Simulation summary

* rhombohedral Ni4SrO8 (0001) surface [R-3m, no. 166]: r²SCAN+U surface energy σ 0.82 J m⁻²
* orthorhombic NiBF5 (010) surface [Pnma, no. 62]: r²SCAN+U+rVV10 surface energy σ 0.45 J m⁻²
* Zr2Re3Os [R-3], (0001) surface: r2SCAN meta-GGA surface energy σ 2.95 J m⁻²
* hexagonal Al2BeC2 (20-21) surface [P6_3/mmc, no. 194]: r2SCAN meta-GGA (remark: may be polar) surface energy σ 1.77 J m⁻²
* orthorhombic PtHo (001) surface [Pnma, no. 62]: r2SCAN meta-GGA surface energy σ 1.34 J m⁻²
* cubic ZrTh7N8H8 (111) surface [F-43m, no. 216]: r2SCAN meta-GGA (remark: may be polar) surface energy σ 1.53 J m⁻²
* Ru2PtGa4 [Amm2], (010) surface: r2SCAN meta-GGA surface energy σ 1.13 J m⁻²
* orthorhombic ZnSiP2 (010) surface [Pca2_1, no. 29]: r2SCAN meta-GGA surface energy σ 0.87 J m⁻²
* rhombohedral VAg2O4 (01-12) surface [R-3m, no. 166]: r2SCAN meta-GGA (remark: perhaps lowered by a distortion) surface energy σ 0.61 J m⁻²
* trigonal Ag9Li4Te2 (0001) surface [P-3, no. 147]: r2SCAN meta-GGA surface energy σ 0.19 J m⁻²
* 3C-SiC (331) surface: r2SCAN meta-GGA (remark: may be polar) surface energy σ 3.73 J m⁻² [measured: SiC (hexagonal, P63mc): mean surface energy 3 J/m²]
* monoclinic Pd2CsSb2 (001) surface [C2/m, no. 12]: r2SCAN meta-GGA surface energy σ 0.26 J m⁻²
* tetragonal Ta2ZrN (110) surface [P4/nmm, no. 129]: r2SCAN meta-GGA surface energy σ 2.22 J m⁻²
* BiHf5Si5BO24 [Imm2], (100) surface: r²SCAN+rVV10 surface energy σ 1.28 J m⁻²
* tetragonal AlGa2Mn5 (116) surface [I4/mmm, no. 139]: r2SCAN meta-GGA surface energy σ 1.53 J m⁻²
* MoPt2-type VPt2 [Immm], (010) surface: r2SCAN meta-GGA surface energy σ 2.20 J m⁻²
* rhombohedral AgPt7Y6 (3-1-21) surface [R-3, no. 148]: r2SCAN meta-GGA (remark: perhaps lowered by a distortion) surface energy σ 1.30 J m⁻²
* Rb2HgCd2Te4 [I222], (123) surface: r²SCAN+rVV10 surface energy σ 0.30 J m⁻²
* Hf3Sn2O8 [P21/c], (510) surface: r2SCAN meta-GGA surface energy σ 1.14 J m⁻²
* Zr6Ni7Sn6 [C222], (110) surface: r2SCAN meta-GGA surface energy σ 1.97 J m⁻²
* triclinic In7AuY8O24 (011) surface [P-1, no. 2]: r2SCAN meta-GGA surface energy σ 1.22 J m⁻²
* monoclinic ZnV4Si7 (22-1) surface [C2/c, no. 15]: r2SCAN meta-GGA surface energy σ 1.96 J m⁻²
* Ba6Ca6Mg(CO3)13 [R3], (10-11) surface: r2SCAN meta-GGA (remark: may be polar) surface energy σ 0.68 J m⁻²
* Cu3Pt2Ta2O12 [Pn-3], (201) surface: r²SCAN+U (remark: may be polar) surface energy σ 1.69 J m⁻²